PBEsol+D3 predicts that Cs3RbAu4 intermetallic (space group Pm-3m, #221) has a hole effective mass mh* harmonically averaged over directions of 0.268 m0.

LDA predicts that TiAuIn intermetallic (space group F-43m, #216) has a hole effective mass mh* harmonically averaged over directions of 0.964 m0, a G_VRH of 48.93 GPa, a VRH Young's modulus of 130.6 GPa, an elastic modulus C11 of 179.3 GPa and an elastic modulus C12 of 107.5 GPa.

AM05 predicts that KLiNb2O6 (potassium lithium niobium oxide) (space group R3m, #160) has a hole effective mass mh* harmonically averaged over directions of 1.635 m0.

PBEsol+D3 gives Mg5S4Se (space group R3m) a hole effective mass mh* harmonically averaged over directions of 0.696 m0.